First-principles data

We ran PBE0-D3(BJ)//ωB97X-D3(BJ) on gaseous AlH3(NHMe2) (name: (dimethylamine)trihydridoaluminium) (remark: not checked against measurements) and found that its vertical ionization energy is 9.59 eV and its adiabatic ionization energy is 8.50 eV.
When gaseous SiH3Ph (name: phenylsilane) is calculated with CCSD(T)//ωB97X-D3(BJ) (remark: not checked against measurements), the vertical ionization energy is 9.38 eV and the adiabatic ionization energy is 9.11 eV.
When gaseous Ga(NEtMe)3 (name: tris(ethylmethylamido)gallium) is calculated with B2GP-PLYP-D3(BJ)//ωB97X-D3(BJ), the vertical ionization energy is 7.54 eV.
We ran CCSD(T)//ωB97X-D3(BJ) on gaseous InF (name: indium monofluoride) (remark: not checked against measurements) and found that its vertical ionization energy is 10.16 eV, its adiabatic ionization energy is 10.07 eV, its vertical electron affinity is 0.16 eV, its adiabatic electron affinity is 0.20 eV and its anion vertical detachment energy is 0.24 eV.